Simulation summary

Task: estimate the DFT (r2SCAN) result for C3Mo2V2 in R3m.
Answer: density of states N(E) averaged over approximately EF ± 0.2 eV 0.576 states/eV per atom

Q: What does PBEsol+SOC give for bcc platinum?
A: The density of states N(E) averaged over approximately EF ± 0.2 eV is 0.986 states/eV per atom.

Task: estimate the optB88-vdW result for Rh4SbZn3 in I4/mmm.
Answer: density of states N(E) averaged over approximately EF ± 0.2 eV 0.221 states/eV per atom

Task: estimate the DFT (r2SCAN) result for Au2PdZn5 in I4/mmm.
Answer: density of states N(E) averaged over approximately EF ± 0.2 eV 0.206 states/eV per atom

Task: estimate the TASK result for Nb2SSe5Sn in P3m1.
Answer: density of states N(E) averaged over approximately EF ± 0.2 eV 0.490 states/eV per atom

Q: What does DFT-LDA give for BrClI4Zr2 in Pm (at 3 GPa)?
A: The density of states N(E) averaged over approximately EF ± 0.2 eV is 0.439 states/eV per atom.

Task: estimate the hybrid DFT (HSE06) result for NbTi5 in P6/mmm.
Answer: density of states N(E) averaged over approximately EF ± 0.2 eV 0.632 states/eV per atom

Task: estimate the DFT (PBEsol) result for Ag5AlPd in P1 (at 12 GPa).
Answer: density of states N(E) averaged over approximately EF ± 0.2 eV 0.289 states/eV per atom

Task: estimate the DFT-LDA result for Ir4Sc3V in R-3m.
Answer: density of states N(E) averaged over approximately EF ± 0.2 eV 1.048 states/eV per atom, spin polarization near the Fermi level 53.38 % and largest local spin magnetic moment μ_spin 1.191 Bohr magnetons

Task: estimate the optB86b-vdW result for A15 trivanadium silicide in Pm-3n.
Answer: density of states N(E) averaged over approximately EF ± 0.2 eV 1.565 states/eV per atom

Q: What does DFT (r2SCAN) give for alpha-tungsten monoboride in I41/amd (+1% biaxial strain parallel to (110), zero out-of-plane strain)?
A: The density of states N(E) averaged over approximately EF ± 0.2 eV is 0.290 states/eV per atom, the strain energy per atom is 5.415 meV per atom and the average in-plane stress (σxx + σyy)/2 (tensile > 0) is 8.349 GPa.

Task: estimate the v2-sregTM result for AsNi2Pd2Sb in P4mm.
Answer: density of states N(E) averaged over approximately EF ± 0.2 eV 0.743 states/eV per atom

Task: estimate the vdW-DF-cx result for CoInSc3 in P63/mmc.
Answer: density of states N(E) averaged over approximately EF ± 0.2 eV 0.979 states/eV per atom

Q: What does DFT (PBEsol) give for AgCo4FeGa2 in P4/mmm (same cell size and shape as FeRh4AgGa2)?
A: The density of states N(E) averaged over approximately EF ± 0.2 eV is 1.054 states/eV per atom, the spin polarization near the Fermi level is -52.62 %, the largest local spin magnetic moment μ_spin is 2.772 Bohr magnetons, the magnetocrystalline anisotropy K per atom (K > 0 for an easy axis) is 0.031 meV per atom, the MAE density (easy axis if positive) is 0.365 MJ/m³ and the orbital part of the moment on the most strongly magnetic element is 0.061 Bohr magnetons.

Task: estimate the MS2 result for β-MoGe2 in I4/mmm.
Answer: density of states N(E) averaged over approximately EF ± 0.2 eV 0.166 states/eV per atom and avg. Fermi velocity vF 4.019 10⁵ m/s

Task: estimate the OFR2 result for Ir2Co3Ag in P3m1.
Answer: density of states N(E) averaged over approximately EF ± 0.2 eV 0.922 states/eV per atom, spin polarization near the Fermi level -16.31 % and largest local spin magnetic moment μ_spin 1.883 Bohr magnetons

Task: estimate the hybrid DFT (HSE06) result for Ni3P2 in P-4m2 (uniaxial strain ∥ [100]: +3%).
Answer: density of states N(E) averaged over approximately EF ± 0.2 eV 0.403 states/eV per atom, strain energy per atom -0.965 meV per atom and uniaxial normal stress (compression negative) -0.062 GPa

Task: estimate the optB88-vdW result for Ni3Te4 in R-3m (at 5 GPa).
Answer: density of states N(E) averaged over approximately EF ± 0.2 eV 0.688 states/eV per atom

Task: estimate the hybrid DFT (HSE06) result for C2MnW in P63/mmc (remark: doubtful: a missing or small moment may come from starting with too little spin, or none).
Answer: density of states N(E) averaged over approximately EF ± 0.2 eV 0.261 states/eV per atom

Task: estimate the r²SCAN+rVV10 result for MnPSrZn in P4/nmm.
Answer: density of states N(E) averaged over approximately EF ± 0.2 eV 0.560 states/eV per atom, spin polarization near the Fermi level -22.91 % and largest local spin magnetic moment μ_spin 2.212 Bohr magnetons

Q: What does DFT (PBEsol) give for AsCu3Se4 in P-43m (uniaxial strain ∥ [001]: -3%, transverse dimensions constant)?
A: The density of states N(E) averaged over approximately EF ± 0.2 eV is 0.380 states/eV per atom, the strain energy per atom is 5.636 meV per atom and the uniaxial normal stress (compression negative) is -2.847 GPa.

Task: estimate the vdW-DF-C09 result for Pd2PtZn6 in C2/m (-2.25% biaxial strain parallel to (001), zero out-of-plane strain).
Answer: density of states N(E) averaged over approximately EF ± 0.2 eV 0.248 states/eV per atom

Task: estimate the DFT (PBEsol) result for BiC2ZnZr4 in P-6m2 ((10-10)-plane biaxial strain: -2%).
Answer: density of states N(E) averaged over approximately EF ± 0.2 eV 0.568 states/eV per atom, strain energy per atom 9.816 meV per atom and average in-plane stress (σxx + σyy)/2 (tensile > 0) -4.538 GPa

Task: estimate the HSE12 result for GaGeIn2La6 in F222.
Answer: density of states N(E) averaged over approximately EF ± 0.2 eV 0.489 states/eV per atom